DFT results

## unmodified gold (111), ordered monolayer of the alcohol C18H38O (R-OH → RO* + ½ H2, R = octadecyl), 3.92 × 10¹⁴ molecules/cm², 2 per cell
r²SCAN+rVV10 on rev-vdW-DF2 geometries results
remark: this kind of calculation missed its lab check; such changes were mostly too negative; without the herringbone reconstruction
work function shift relative to the uncoated surface: -0.69 eV

## c-boron nitride, N monovacancy next to a Mg-on-B substitution, charge +1, spin 1/2, about C3v symmetry, nucleus: B with 3 N at 1.48 to 1.49 Å, with the most spin, mean of 3 alike
DFT-HSE06 results
nuclear quadrupole coupling constant of ¹¹B: 3.44 MHz
η_EFG: 0.05
N↑ − N↓ in the atom's Voronoi cell: 0.167 electrons
PAW-sphere s spin population of the atom: 0.005 electrons
p-orbital spin population in the atom's PAW sphere: 0.067 electrons

## otherwise clean AlSb(110), reaction C(CH3)3* → H* + CH2C(CH3)2(g) (β-hydride elimination; the group's β H atom goes to a surface Sb atom that is bonded to its site) at two bonded surface atoms (Al-C(CH3)3 and bare Sb), 1.61 nm² cell
rev-vdW-DF2//r²SCAN+rVV10 results
remark: not checked against measurements; a lower path may exist
energy barrier: 1.79 eV
reverse barrier from the adsorbed products: 0.48 eV

## wurtzite aluminum nitride (space group P6₃mc, no. 186), N monovacancy next to a Si-on-Al substitution, total spin moment of 1 μB in the -1 charge state and 0 μB in the -2 charge state, with a metastable structure in the -1 charge state
DD-r²SCAN results
remark: one charge is never the lowest (negative U)
mass-weighted atomic displacement between the relaxed -1 and -2 charge states: 2.60 amu^½ Å
maximum ionic displacement between the -1 and -2 charge states: 0.37 Å

## surface reaction CHCHCHCC* → CHCHCH* + C2* on η2 CuAl(001) (Al/Cu termination, b < c < a setting)
optB88-vdW//rev-vdW-DF2 results
remark: the same calculation in rev-vdW-DF2 missed its lab check; the surface itself rearranges
E_TS − E_IS, with the adsorbed reactant as initial state: 0.90 eV

## monoclinic hafnium oxide (space group P2₁/c, no. 14), Ba-on-Hf substitution next to an Al-on-Hf substitution, charge -3, atom: Ba with 8 O at 2.39 to 3.20 Å, part of the defect
DFT-r2SCAN results
net Bader charge on Ba in the ground state: 1.56 e

## reduced-density amorphous InGaZnO₄ (ρ = 4.75 g cm⁻³), O atom (bonded to 1 In and 2 Ga; 3.90 Å from the defect) at an O vacancy holding one H (charge -1; as H on metal; the missing O was bonded to 2 In, 1 Ga and 1 Zn; nearest metals In at 1.7 Å, Ga at 2.0 Å, In at 2.4 Å, Zn at 2.7 Å and Zn at 3.4 Å)
LAK on r²SCAN geometries results
remark: such values missed their lab check; a learned potential made the glass; it may ionize in a larger cell; metals trap two of the electrons, and in HSE06 such forms are almost never as stable as charge +1
¹⁷O QCC (C_Q): 4.57 MHz

## HZO (space group Pc, no. 7), W-on-Hf substitution next to a Ga-on-Hf substitution, polar orthorhombic phase, Hf and Zr in alternate (001) planes, charge 0, spin 1/2, about C1 symmetry, nucleus: Zr with 7 O at 2.02 to 2.32 Å, 3.46 Å from the atom with the most spin
DFT-HSE06 results
remark: not checked against measurements; the sign means little, as η is near 1
⁹¹Zr quadrupole coupling constant C_Q: 25.2 MHz
η_EFG: 0.97